First-principles data

r2SCAN+rVV10 predicts that Th₃Si₅ (space group P-62m) (remark: the magnetic order is undecided) has a largest atomic moment of 0.03 μB, a magnetisation of 0.02 T, a size of the spin polarisation at Fermi level of 6 % and a lead of parallel spins over the best other order of 2.5 meV per magnetic atom.
PBEsol gives CeNiSn (space group Pnma) (remark: the magnetic order is undecided) a largest atomic moment of 0.27 μB, a magnetisation of 0.00 T, a size of the spin polarisation at Fermi level of 0.0 % and a lead of parallel spins over the best other order of -1 meV per magnetic atom.
r2SCAN predicts that Sm₂YbCF₄ (space group R-3m) (remark: 4f moments left out; the magnetic order is undecided) has a largest atomic moment of 0.25 μB, a magnetisation of 0.02 T, a size of the spin polarisation at Fermi level of 80 % and a lead of parallel spins over the best other order of 1 meV per magnetic atom.
r2SCAN predicts that TbCo₂As₂ (space group I4/mmm) (remark: 4f moments left out) has a largest atomic moment of 0.94 μB, a magnetisation of 0.26 T, a size of the spin polarisation at Fermi level of 1 % and a lead of parallel spins over the best other order of 7 meV per magnetic atom.
r2SCAN+rVV10 gives CeNiBi (space group P6₃/mmc) a largest atomic moment of 1.04 μB, a magnetisation of 0.17 T, a size of the spin polarisation at Fermi level of 82 % and a lead of parallel spins over the best other order of 4 meV per magnetic atom.
r2SCAN+rVV10 predicts that L12 La3In (space group Pm-3m) (remark: the magnetic order is undecided) has a largest atomic moment of 0.14 μB, a magnetisation of 0.06 T, a size of the spin polarisation at Fermi level of 15 % and a lead of parallel spins over the best other order of 1 meV per magnetic atom.
r2SCAN+rVV10 predicts that PtTi₂Te₄ (space group C2/m) has a largest atomic moment of 0.68 μB, a magnetisation of 0.00 T, a size of the spin polarisation at Fermi level of 0.0 % and a lead of parallel spins over the best other order of -6.2 meV per magnetic atom.
r2SCAN+rVV10 gives CoBrCl (space group P222₁) a largest atomic moment of 2.43 μB, a magnetisation of 0.00 T and a lead of parallel spins over the best other order of -45 meV per magnetic atom.
r2SCAN gives Li₂Ba₂LaP₂ (space group R-3m) a largest atomic moment of 0.13 μB, a magnetisation of 0.07 T and a size of the spin polarisation at Fermi level of 19 %.
PBE predicts that Gd₃Sc₃IrPd₂ (space group P-62m) has a largest atomic moment of 7.08 μB, a magnetisation of 1.29 T, a size of the spin polarisation at Fermi level of 8 % and a lead of parallel spins over the best other order of 12 meV per magnetic atom.
r2SCAN gives Li₂Ni₂O₃ (space group R-3m) a largest atomic moment of 1.63 μB, a magnetisation of 0.00 T and a lead of parallel spins over the best other order of -79 meV per magnetic atom.
r2SCAN+rVV10 gives GdSeBr (space group Pmmn) a largest atomic moment of 6.98 μB, a magnetisation of 0.00 T and a lead of parallel spins over the best other order of -4 meV per magnetic atom.